DFT results

- Ir(CH2CHCH)(CO)3* dissociation into Ir(CO)3* and CH2CHCH* on Ir(100): rev-vdW-DF2 (remark: this method missed its lab check) Ea from the adsorbed reactant 0.14 eV
- the reaction CH2CHCC* → CHCHCC* + H* on Rh(100): optB88-vdW//rev-vdW-DF2 (remark: the same calculation in rev-vdW-DF2 missed its lab check) Ea from the adsorbed reactant 0.47 eV
- reaction Ru(cymene)(chd)* → Ru(cymene)* + chd* on Ru(0001) precovered with 5.0 O per nm², 1.59 nm² cell, chd: 1,3-cyclohexadiene, cymene: p-cymene: rev-vdW-DF2 (remark: this method missed its lab check on clean surfaces' barriers; the barrier may be too high, as the path starts above the reactants' lowest state; the path may rise further; only an estimate, as no saddle converged) Ea from the adsorbed reactant 1.42 eV